Calculated properties

PET-OMAD-S (machine-learned potential) run on Ti2Sn3SSe9 [Cm] (remark: doubtful: it includes the strain energy of another functional's geometry) finished: formation energy = -0.60 eV/atom
PET-MAD-S 1.6 (machine-learned potential) run on Hf4TiN4 [I4/m] finished: formation energy = -1.76 eV/atom
hybrid DFT (HSE06) run on AgCuNiSn [P21/m] (remark: doubtful: it includes the strain energy of another functional's geometry) finished: formation energy = -0.04 eV/atom
DFT-PBEsol run on Zr4V8W4C7N [Fmm2] finished: formation energy = -0.42 eV/atom